First-principles data

Crystal  Space group  Theory  Mean bond length at the Na site for 3-fold coordination [angstrom]
ordered K0.5Na1.5O  Imma, #74  DFT-HSE06  2.327